Calculated properties

formula, space group, system, functional, remark, result
corundum (aluminium oxide), -, "point defect N_O, neutral spin-1/2 defects at 1×10²⁰ cm⁻³, direction-averaged", PBEsol (partly with r²SCAN force constants) + T-matrix and Boltzmann transport, the same calculation in r2SCAN missed its lab check; leaves out scattering by the defect's spin or reorientation, decrease in the lattice contribution to the thermal conductivity at 300 K 3.1 %; excess thermal resistivity at 300 K 0.89 m K/kW
aluminum nitride, "P6_3mc, hexagonal", "H_i at a perfect screw dislocation on the basal plane, Burgers vector 1/3⟨11-20⟩, line along ⟨11-20⟩, core structure: shuffle set, in the middle of a six-membered ring, one defect per 12.4 Å of line", dielectric-dependent r²SCAN hybrid on r²SCAN geometries, the same calculation in r2SCAN missed its lab check in Si, "defect–dislocation binding energy for q = +1, positive for attraction 1.25 eV"
hexagonal lanthanum(III) oxide, -, point defect Nb_La, HSE06, less sure for a partly filled d or f shell; r2SCAN misplaces the host's 4f levels; the host's gap may be too narrow, trap level E_t − E_v (2+/+) 3.81 eV; trap depth E_c − E_t (2+/+) 1.46 eV; trap level E_t − E_v (+/-) 4.28 eV; trap depth E_c − E_t (+/-) 1.00 eV
monoclinic hafnium dioxide, -, "point defect Au_Hf, charge +1, atom: Au with 6 O at 1.97 to 2.11 Å, part of the defect", r²SCAN ΔSCF, "such values missed their lab check, which had only other elements; the frozen core may make Au's shifts too large; less sure, as charge may have moved towards the hole", Au 4f XPS chemical shift vs. Au on the Hf site (q = -3) 4.89 eV; final-state contribution to the Au 4f core-level shift relative to Au on the Hf site in charge state -3 -1.25 eV
unmodified copper (100), -, "ordered monolayer of the phosphonic acid C6H7O3P (R-PO(OH)2 → RPO3H* + ½ H2, R = phenyl), coverage 4.51 molecules nm⁻², 2 per surface cell", rev-vdW-DF2, this kind of calculation missed its lab check; such changes were mostly too negative, coating-induced work function change -1.77 eV
bare W(110) slab, -, "tetraisopropoxohafnium adsorbed on a full inhibitor layer of (dimethylamino)trimethylsilane (bound by SiMe3(NMe2) → SiC5H14N* + ½ H2; 2.0 per nm²), 1.48 nm² surface unit cell", transition-state theory on r²SCAN+rVV10, not checked against measurements; with estimated vibrations, "activation energy for molecular desorption from the Arrhenius equation at 250 °C 0.73 eV; log10 of the frequency factor for molecular desorption in s⁻¹ at 250 °C 19.9; log10[k_des,mol (s⁻¹)] at 150 °C 11.2; log10[k_des,mol (s⁻¹)] at 250 °C 12.9"
TiTaN2, "I4_1/amd, tetragonal", "point defect Al_N, alloy with ordered site occupancies", RPBE on r²SCAN geometries, not checked against measurements, "Al impurity formation energy, referenced to bulk Al and N2 7.31 eV"
α-cristobalite SiO2(101) surface with 4.9 NH2/nm², -, "band of the antisymmetric N-H stretch of NH2 bonded to Hf and Si (one mode per cell) at the reacting site after the step N-H* + HfCl4 → N-HfCl3* + HCl, 1.6 nm² supercell", r²SCAN+rVV10, one of several forms of this termination; the product may have lower forms, mean bond length ⟨r⟩ of the stretching bonds 1.020 Å; Cartesian force constant of the bonded pair projected onto the bond axis 39.3 eV/Å²
"β-Si3N4(0001) (6.0 NH2/nm², 6.0 NH/nm²)", -, "C atom (in C2H6In; bonded to 3 H and In; one of 2 alike) of the adsorbed product of the step N-H* + InMe3 → N-InMe2* + CH4, 0.67 nm⁻² coverage", HSE06 ΔSCF on r²SCAN+rVV10 geometries, "its lab check passed, but had no case like this; the product may have lower forms", BE(C 1s) relative to E_vac of the surface prior to adsorption (single-line experimental calibration) 287.35 eV
D022 VNi3, -, at the r2SCAN equilibrium geometry, r²SCAN, -, Sharvin conductance per unit area through the (001) plane 0.634 ×10¹⁵ S/m²; Sharvin conductance per unit area through the (100) plane 0.589 ×10¹⁵ S/m²; Sharvin conductance per unit area through the (110) plane 0.627 ×10¹⁵ S/m²; Sharvin conductance per unit area through the (101) plane 0.599 ×10¹⁵ S/m²; Sharvin conductance per unit area through the (111) plane 0.631 ×10¹⁵ S/m²
Co + Hf system (two neutral atoms in free space), -, lowest-energy electronic solution found, scalar-relativistic r²SCAN, -, energy separation of the two lowest-lying electronic configurations found at an internuclear distance of 1.5 Å 0.43 eV; energy separation of the two lowest-lying electronic configurations found at an internuclear distance of 1.6 Å 0.61 eV; energy separation of the two lowest-lying electronic configurations found at an internuclear distance of 1.8 Å 0.78 eV; energy separation of the two lowest-lying electronic configurations found at an internuclear distance of 2 Å 0.53 eV
Cr + Sn system (two neutral atoms in free space), -, "lowest state found, impact parameter b = 0, vs. E_cm", scalar-relativistic Hartree-Fock, not checked against measurements, closest-approach distance at 1000 eV 0.611 Å; closest-approach distance at 3000 eV 0.4304 Å